crystal & symmetry & system & theory & remark & formation energy from the elements [eV/atom] \\
\hline
cubic MgHfNi₄ & F4̄3m & - & DFT-PBEsol & - & -0.4 \\
trigonal ScCsMo₂O₈ & P3̄m1 & - & DFT-PBEsol & - & -2.5 \\
cubic Rh₇Co & Fm3̄m & - & DFT (r2SCAN) & not the ground state; doubtful & 0.0 \\
tetragonal Ti₃NbCu₂ & P4/mmm & - & DFT-PBEsol & - & 0.0 \\
tetragonal LaLiF₄ & P4/mmm & - & DFT-PBEsol & - & -3.7 \\
rhombohedral BaCdS₂O₈ & R3̄ & - & DFT-PBEsol & - & -1.9 \\
rhombohedral Ir₃RuSe₈ & R3̄ & - & SevenNet-0 (machine-learned potential) & - & -0.3 \\
tetragonal Cs₂TeAt₆ & I4/mmm & - & r²SCAN+rVV10 & doubtful: it includes the strain energy of another functional's geometry & -1.0 \\
tetragonal TaFeRh₆ & P4/mmm & - & DFT (r2SCAN) & - & -0.4 \\
monoclinic B₇AlAs₂Sb₆ & Pm & - & DFT (LDA) & doubtful: it includes the strain energy of another functional's geometry & 0.4 \\
hexagonal Co₆TaSi₄ & P6̄m2 & - & DFT-PBEsol & - & -0.6 \\
trigonal BiGaWO₆ & P312 & - & hybrid DFT (HSE06) & doubtful: two programs disagree under PBEsol & -1.8 \\
orthorhombic HfNiSi₂ & Cmcm & - & hybrid DFT (HSE06) & - & -0.7 \\
C18H15BrF3NO & P1 & - & r²SCAN+rVV10 & doubtful: it includes the strain energy of another functional's geometry & -0.3 \\
monoclinic AuCuIn₂Se₂Te₂ & C2 & - & DFT-PBEsol & - & -0.2 \\
monoclinic In₈Al₂P₈BiSb & Pm & - & hybrid DFT (HSE06) & doubtful: it includes the strain energy of another functional's geometry & -0.3 \\
tetragonal Tl₂CdTiS₄ & I4̄2m & - & hybrid DFT (HSE06) & doubtful: it includes the strain energy of another functional's geometry & -0.8 \\
SrGeBr6 & Fm-3m & - & SevenNet-0 (machine-learned potential) & - & -1.2 \\
tetragonal Zr₅MnRh₄ & P4/mmm & - & PET-OMat-S (machine-learned potential) & - & -0.7 \\
Ba2Ag3Se2Te2 & I4/mmm & - & DFT (LDA) & doubtful: it includes the strain energy of another functional's geometry & -0.7 \\
K3TaSe3Te & Cmc21 & - & PET-OMat-S (machine-learned potential) & - & -1.0 \\
tetragonal WPt₇ & I4/mmm & - & DFT-PBEsol & - & -0.2 \\
hexagonal RbPbAs & P6₃mc & - & RPA@r²SCAN & - & -0.4 \\
trigonal InAlNSb & P3m1 & - & vdW-DF3-opt1 & doubtful: it includes the strain energy of another functional's geometry & -0.2 \\
orthorhombic Cu₃In₂ & Cmce & - & DFT-PBEsol & - & 0.0 \\
monoclinic SrFeRhAs₂ & C2 & - & DFT-PBEsol & doubtful: it relaxed to a cell whose proportions differ from the given one's by over 8% & -0.7 \\
trigonal Ni₂AuIn₂ & P3m1 & - & DFT (LDA) & doubtful: it includes the strain energy of another functional's geometry & -0.2 \\
orthorhombic BaPd₂Zn₅ & Immm & - & PET-OMat-S (machine-learned potential) & - & -0.4 \\
orthorhombic Ti₃Pt₂Cu₂Al & Pmm2 & - & SCAN+rVV10 & doubtful: it includes the strain energy of another functional's geometry & -0.6 \\
orthorhombic CoIrAgCu & Pmm2 & - & DFT (LDA) & doubtful: it includes the strain energy of another functional's geometry & 0.4 \\
tetragonal Pb₄Hf₃O₁₀ & I4/mmm & - & DFT-PBEsol & - & -2.4 \\
SnTe3 & P4/nmm & started as P4/nmm & BEEF-vdW & - & -0.1 \\